silicon monosulfide (SiS) (Cmc2₁) by G₀W₀@r2SCAN -> calculated least direct gap by G0W0 with spin-orbit coupling 1.26 eV, calculated excess of the least direct gap over the band gap by G0W0 with spin-orbit coupling 0.10 eV
RbTlHfSe3 (P21/m) by G₀W₀@r2SCAN (with r2SCAN's spin-orbit coupling added) -> calculated least direct gap by G0W0 with spin-orbit coupling 2.06 eV, calculated excess of the least direct gap over the band gap by G0W0 with spin-orbit coupling 0.00 eV
2H delafossite silver indium oxide by G₀W₀@r2SCAN (with r2SCAN's spin-orbit coupling added) -> calculated least direct gap by G0W0 with spin-orbit coupling 2.67 eV, calculated excess of the least direct gap over the band gap by G0W0 with spin-orbit coupling 0.91 eV
BaCdO2 (Pnma) by G₀W₀@r2SCAN (with r2SCAN's spin-orbit coupling added) -> calculated least direct gap by G0W0 with spin-orbit coupling 2.57 eV, calculated excess of the least direct gap over the band gap by G0W0 with spin-orbit coupling 0.10 eV